{"formula": "In-doped zinc-blende Zn0.67Mg0.33O (8.33% of cation sites) with 4.17% compensating cation vacancies", "case": "cell and ions relaxed to zero stress, single Zn26Mg16In4O48 SQS cell", "xc": "r2SCAN", "remark": "not checked against measurements", "unit-cell edge length a [angstrom]": 4.596}
{"formula": "polar o-Hf0.25Zr0.75O2 with 6.25% of the cations replaced by Sr and 3.12% of the O sites left vacant as compensation", "case": "cell and ions relaxed to zero stress, single Zr23Hf7Sr2O62 SQS cell", "xc": "PBEsol", "remark": "not checked against measurements", "unit-cell edge length a [angstrom]": 5.273, "lattice constant b [angstrom]": 5.048, "c-axis lattice parameter [angstrom]": 5.115}
{"formula": "(Na, In) co-doped layered hexagonal ZnO with 16.7% Na and 16.7% In on the cation sites, layers held flat", "case": "cell and ions relaxed to zero stress, single Zn32Na8In8O48 SQS cell", "xc": "r²SCAN+rVV10", "remark": "not checked against measurements", "unit-cell edge length a [angstrom]": 3.540, "c-axis lattice parameter [angstrom]": 4.471}
{"formula": "wurtzite AlN with Ga on 4.17% of the cation sites and Gd on 4.17% of the cation sites", "case": "stress-free, one quasi-random Al44Ga2Gd2N48 cell", "xc": "HSE06", "remark": "not checked against measurements", "unit-cell edge length a [angstrom]": 3.140, "c-axis lattice parameter [angstrom]": 5.014}
{"formula": "Ru", "sg": "Fm-3m", "case": "at a constant hydrostatic pressure of 4 GPa", "xc": "r2SCAN", "lattice parameter along the a axis [angstrom]": 3.770}
{"formula": "cubic zinc-blende AlN with 8.33% of the cations substituted by Fe", "case": "cell and ions relaxed to zero stress, single Al44Fe4N48 SQS cell", "xc": "LDA", "remark": "not checked against measurements", "unit-cell edge length a [angstrom]": 4.348}
{"formula": "Be/Zr co-doped rocksalt GaN with 8.33% Be and 8.33% Zr on the cation sites", "case": "cell and ions relaxed to zero stress, single Ga40Be4Zr4N48 SQS cell", "xc": "r2SCAN", "remark": "not checked against measurements", "unit-cell edge length a [angstrom]": 4.264}
{"formula": "perovskite BaZrO3 with 2 Y for Ba and 1 Ba vacancy in 8 formula units", "case": "lowest arrangement found, stress-free, space group Pmm2, pseudocubic axes a ≤ b ≤ c", "xc": "PBEsol", "remark": "not checked against measurements", "unit-cell edge length a [angstrom]": 4.109, "lattice parameter b [angstrom]": 4.111, "c-axis lattice constant [angstrom]": 4.129, "V_cell/Z [Å³]": 69.74, "avg. ∠M–X–M (X = anion linking MX₆ octahedra) [degrees]": 159.1}
{"formula": "SrZrO3 perovskite (2 Nd_Sr + 1 Sr vacancy per 8 f.u.)", "case": "most stable of the arrangements considered, mechanically free, symmetry Pm, pseudocubic a, b, c from shortest to longest", "xc": "r²SCAN+rVV10", "remark": "not checked against measurements", "unit-cell edge length a [angstrom]": 4.062, "lattice parameter b [angstrom]": 4.082, "c-axis lattice constant [angstrom]": 4.096, "V_cell/Z [Å³]": 67.93, "avg. ∠M–X–M (X = anion linking MX₆ octahedra) [degrees]": 153.7, "largest departure of a unit-cell angle from 90° [degrees]": 0.7}
{"formula": "rock-salt MgO with 4 B for Mg and 2 Mg vacancies in 16 formula units", "case": "lowest arrangement found, stress-free, space group Cm, pseudocubic axes a ≤ b ≤ c", "xc": "LDA", "remark": "not checked against measurements; the rock-salt cell is partly reconstructed", "unit-cell edge length a [angstrom]": 4.164, "lattice parameter b [angstrom]": 4.164, "c-axis lattice constant [angstrom]": 4.251, "V_cell/Z [Å³]": 18.43, "largest departure of a unit-cell angle from 90° [degrees]": 0.5}
{"formula": "B/La co-doped zinc-blende AlN (12.5% B and 12.5% La, as fractions of cation sites)", "case": "cell and ions relaxed to zero stress, single Al36B6La6N48 SQS cell", "xc": "LDA", "remark": "not checked against measurements", "unit-cell edge length a [angstrom]": 4.416}
{"formula": "zinc blende ZnS with Mg on 33.3% of the cation sites", "case": "stress-free, one quasi-random Zn32Mg16S48 cell", "xc": "LDA", "remark": "not checked against measurements", "unit-cell edge length a [angstrom]": 5.395}
{"formula": "Ca/Hf co-doped zinc-blende Al0.75Sc0.25N (4.17% Ca and 4.17% Hf, as fractions of cation sites)", "case": "cell and ions relaxed to zero stress, single Al32Sc12Hf2Ca2N48 SQS cell", "xc": "r2SCAN", "remark": "not checked against measurements", "unit-cell edge length a [angstrom]": 4.555}
{"formula": "rock-salt BaO with 4 Ca for Ba in 16 formula units", "case": "one quasi-random cell, stress-free, space group P1, pseudocubic axes a ≤ b ≤ c", "xc": "PBEsol", "remark": "not checked against measurements", "unit-cell edge length a [angstrom]": 5.267, "lattice parameter b [angstrom]": 5.311, "c-axis lattice constant [angstrom]": 5.457, "V_cell/Z [Å³]": 38.16, "largest departure of a unit-cell angle from 90° [degrees]": 0.4}
{"formula": "(Mg, Zr) co-doped layered hexagonal AlN with 16.7% Mg and 16.7% Zr on the cation sites, layers held flat", "case": "on a wurtzite-phase (0001) template at +1% epitaxial strain, single quasirandom Al32Mg8Zr8N48 supercell", "xc": "LDA", "remark": "not checked against measurements", "unit-cell edge length a [angstrom]": 3.259, "c-axis lattice parameter [angstrom]": 4.428}
{"formula": "layered hexagonal (held flat) GaN with Mg on 8.33% of the cation sites and Si on 8.33% of the cation sites", "case": "clamped to the wurtzite phase's (0001) plane at +2% biaxial strain, one quasi-random Ga40Mg4Si4N48 cell", "xc": "LDA", "remark": "not checked against measurements", "unit-cell edge length a [angstrom]": 3.209, "c-axis lattice parameter [angstrom]": 4.738}